First-principles data

wurtzite aluminum nitride, K_i diffusion, 1+ charge state by RPA+ on r²SCAN's orbitals (remark: r2SCAN's barrier changed by +0.34 eV from the smaller supercell to the larger, so it may not be converged in the cell's size; this method missed its lab check) => E_mig (within the (0 0 1) plane) 1.03 eV
corundum aluminium oxide, Ca_i diffusion, 2+ charge state by HSE06 => 3D migration energy barrier Em 3.10 eV
β-gallia, diffusion of Ga-site Hf via Ga vacancies, 2- charge state by RPA+ on HSE06's orbitals (remark: r2SCAN's barrier changed by -0.35 eV from the smaller supercell to the larger, so it may not be converged in the cell's size; r2SCAN's value in the smaller cell, where this and the later corrections are taken, differs from the larger cell's by 0.35 eV; this method missed its lab check) => migration energy Em parallel to [0 1 0] 2.56 eV
sodium tetrachlorogallate [P2_12_12_1], Na_i diffusion, ion charge: 1, path: the easiest by HSE06 on a learned potential's paths => diffusion barrier 0.15 eV
HfO2 [Pca21], N migration by the vacancy mechanism, polar orthorhombic, on O's site, paired with a vacancy of O, charge +1 by HSE06 => E_mig along [0 0 1] 1.30 eV, highest saddle-point energy for solute jumps 1.30 eV
rutile titania, Ca_i diffusion, 2+ charge state by HSE06 (remark: The test that the top is a first-order saddle didn't settle; In earlier runs, with structures that HSE06 relaxed itself, its barrier was 1.40 eV, so r2SCAN's may not suit this or the later methods; this method missed its lab check) => migration energy Em parallel to [0 0 1] 1.30 eV
benitoite-type KCaP3O9, K vacancy diffusion, ion charge: 1, path: the easiest by HSE06 on a learned potential's paths => diffusion barrier 0.97 eV
ZrO2, S migration by the vacancy mechanism, monoclinic, on O's site, paired with a vacancy of O, charge +2 by HSE06 (remark: this method missed its lab check) => E_mig (within the (1 0 0) plane) 2.32 eV